Simulation summary

[PBE+D3(BJ)] ordered InSe0.75S0.25 (P3m1): lowest optical phonon frequency at Γ (imaginary shown as negative) = 20.74 1/cm
[PBE] MgGeSSe (R3m): lowest optical phonon frequency at Γ (imaginary shown as negative) = 65.32 1/cm
[PBE+D3(BJ)] GeSSe, 2D sheet, strained +1% along both in-plane axes: lowest optical phonon frequency at Γ (imaginary shown as negative) = 132.6 1/cm
[MACE-MPA-0+D3(BJ) (machine-learned potential)] LiAuO (I4/mmm), on the lattice of LiAgO: lowest optical phonon frequency at Γ (imaginary shown as negative) = 56.50 1/cm
[PBEsol] In2NP (Pmc2_1), +2% strain along [100], no Poisson relaxation: lowest optical phonon frequency at Γ (imaginary shown as negative) = 59.64 1/cm
[PBE] antifluorite Na2Te, +2.4% strain along [111], no Poisson relaxation: lowest optical phonon frequency at Γ (imaginary shown as negative) = 117.4 1/cm, average ε_∞ = 4.328
[PBE+D3(BJ)] Hf3SSe5 (P3m1), at 1 GPa: lowest optical phonon frequency at Γ (imaginary shown as negative) = 23.32 1/cm
[PBE+D3(BJ)] ordered W0.5Mo0.5S2 (P-6m2), +2% [1-100] uniaxial strain: lowest optical phonon frequency at Γ (imaginary shown as negative) = 33.01 1/cm, average ε_∞ = 12.29, directionally averaged long-wavelength refractive index = 3.506
[MACE-MPA-0 (machine-learned potential)] Cu3Au-type TiZn3: lowest optical phonon frequency at Γ (imaginary shown as negative) = 133.7 1/cm
[PBE+D3(BJ)] BiYO2Te (I4mm): lowest optical phonon frequency at Γ (imaginary shown as negative) = 63.84 1/cm, average ε_∞ = 11.21
[PET-OMAD-S (machine-learned potential)] PtNiSi2 (Pmc2_1), pressure: 5 GPa: lowest optical phonon frequency at Γ (imaginary shown as negative) = 80.83 1/cm
[MACE-MPA-0 (machine-learned potential)] SrAgNiAs2 (I-4m2), +1% biaxial strain in the (001) plane: lowest optical phonon frequency at Γ (imaginary shown as negative) = -41.41 1/cm